DFT results

[PBEsol] NbMn₄P₂ (space group P4₂/mnm, no. 136), (001) slab, d_slab = 5.4 Å: work function = 4.63 eV
[r2SCAN] Ge4SSeTe2 (space group R3m), neutral Se vacancy, 32-atom cell, from the pure elements: formation energy = 1.45 eV
[LAK] Ge₃Si₃N₈ (space group P3, no. 143), tin on the germanium site (SnGe) (site 1 of 2), 1/6 substitution (remark: doubtful: it includes the strain energy of another functional's geometry): energy of substitution = 1.13 eV
[HSE06] Cs₂PoAt₆ (space group Fm3̄m, no. 225): average volume per atom = 52.0 A^3/atom
[rVV10] Al₄PAs₃ (space group Pm, no. 6), neutral aluminum vacancy (VAl) (site 3 of 4), 32-atom cell, chemical potentials of the pure elements (remark: doubtful: it includes the strain energy of another functional's geometry): formation energy = 4.07 eV
[PET-OMAD-S (machine-learned potential)] V₃MoGe₈ (space group Immm, no. 71): shear sound speed (polycrystalline) = 3.683 km/s, Debye temperature ΘD from the average sound velocity = 497.6 K
[WC] Ni₂AuGa (space group P4/mmm, no. 123), neutral gold vacancy (VAu), 32-atom cell, chemical potentials of the pure elements (remark: doubtful: it includes the strain energy of another functional's geometry): formation energy = 1.75 eV
[PBEsol] CsRb₃Sn₄Bi₄ (space group Cm, no. 8): average volume per atom = 40.5 A^3/atom
[PBEsol] Ag4Cu5 (space group P-1), (001) surface, 11.6 Å film: specific surface energy = 1.29 J m⁻²
[HSE06] Mg₂Y₃Au₃In (space group Cm, no. 8): electronic density of states near the Fermi level (within about 0.4 eV) = 0.545 states/eV per atom
[PBEsol] Zr₄ZnGaC₂ (space group P6̄m2, no. 187): C33 = 199.1 GPa, C44 = 10.53 GPa, Poisson's ratio (Voigt–Reuss–Hill average) = 0.367
[PBEsol] delta-lithium metaaluminate, cadmium on the aluminum site (CdAl), 1/10 substitution: energy of substitution = 7.89 eV
[rev-vdW-DF2] TaMo3S3Se5 (space group P3m1), neutral Cu interstitial, 36-atom cell: electronic density of states near the Fermi level (within about 0.4 eV) = 0.221 states/eV per atom
[HSE06] Pd₃Te₂ (space group Cmcm, no. 63), (100) slab, d_slab = 5.8 Å: electronic density of states near the Fermi level (within about 0.2 eV) = 0.315 states/eV per atom
[PBEsol] In₂AlN₃ (space group I4̄m2, no. 119), (100) slab, d_slab = 8.4 Å: ionization potential (IP) = 5.29 eV
[PBEsol] Sc₄FeGa₃ (space group P4/mmm, no. 123), (110) slab, d_slab = 9.1 Å: work function = 3.82 eV
[EAM (force field)] Pt₆Cu₅Al (space group Cmmm, no. 65), (010) slab, d_slab = 11.7 Å: specific surface energy = 2.47 J m⁻²
[PBEsol] cadmium pyrotantalate (space group C2/m, no. 12): formation energy per atom = -2.19 eV/atom
[HSE06] BaSr₂Zn (space group P4mm, no. 99), neutral strontium vacancy (VSr) (12-fold site), 32-atom cell, chemical potentials of the pure elements (remark: doubtful: it includes the strain energy of another functional's geometry): formation energy = 0.89 eV
[r2SCAN] CsCl-type PdIn, titanium on the indium site (TiIn), x_Ti = 12.5%: electronic density of states near the Fermi level (within about 0.4 eV) = 0.435 states/eV per atom
[MACE-MPA-0 (machine-learned potential)] Pd6SiSb2 (space group P-62m): K0 = 133 GPa
[HSE06] Mg₂HgZn₂Se₅ (space group R3m, no. 160), (112̄0) slab, d_slab = 8.3 Å: average nearest-neighbour interatomic distance = 2.481 Å, slab thickness between the outermost nuclei = 7.177 Å, closest atom–atom distance = 2.393 Å
[HSE03] MnTeMoO₆, sulfur on the oxygen site (SO) (3-fold site) in a sheet, 1/24 substitution (remark: not the ground state; doubtful): ionization potential (IP) = 6.63 eV
[r2SCAN] Ta₄GaAlC₂ (space group P6̄m2, no. 187): lattice parameter a = 3.088 Å, c-axis lattice parameter = 13.77 Å, mass per unit volume = 12.34 g/cm3, average nearest-neighbour interatomic distance = 2.339 Å, closest atom–atom distance = 2.176 Å
[r2SCAN] K₂NaI₃ (space group Immm, no. 71), neutral potassium vacancy (VK), 30-atom cell, chemical potentials of the pure elements: formation energy = 4.59 eV
[r2SCAN] Rb₂TcCl₂I₄ (space group C2/m, no. 12), (110) slab, d_slab = 6.1 Å: specific surface energy = 0.08 J m⁻²
[r2SCAN] Ge₃Se₂Te (space group P2₁/m, no. 11), (010) slab, d_slab = 8.1 Å: ionization potential (IP) = 4.82 eV
[HSE06] Mn₂AsSb (space group P6̄m2, no. 187) (remark: doubtful: it includes the strain energy of another functional's geometry): formation energy per atom = -0.28 eV/atom
[PBEsol] Sr₂Ca₂Sn₃PbTe₈ (space group C2/m, no. 12): formation energy per atom = -0.95 eV/atom
[rVV10] Mo₃Re₂S₇Te₃ (space group Cm, no. 8), 2D sheet, 1 monolayer (remark: doubtful): ionization potential (IP) = 5.13 eV
[HSE06] La₂Y₂Lu₂O₉ (space group P3̄m1, no. 164), zirconium on the yttrium site (ZrY), 1/6 substitution: lattice parameter a = 3.716 Å, c-axis lattice parameter = 17.75 Å, mean dopant–neighbour distance over the 7 closest atoms = 2.195 Å, relative change in volume per atom = -0.239 %
[r2SCAN] BaCd (space group Pm3̄m, no. 221), (110) slab, d_slab = 11.7 Å: specific surface energy = 0.47 J m⁻²